Computed values

the gas-phase reaction AlH2(dmap) → AlH2 + dmap (dmap: 1-dimethylamino-2-propoxide) was studied in a collision-limit estimate on ωB97M(2)//PBE0-D3(BJ) with Lindemann falloff (remark: not checked against measurements), where its log10 of an upper bound on the rate constant in s⁻¹ at 300 °C, in 100 Pa of N$_{2}$ equals -33.2.